Simulation summary

At the r2SCAN level, tetragonal CeIr₂Si [I4₁/amd] shows a magnetic moment per atom of 0.00 Bohr magnetons per atom. At the r2SCAN level, Sr9In4N [I4/m] shows a magnetic moment per atom of 0.00 Bohr magnetons per atom.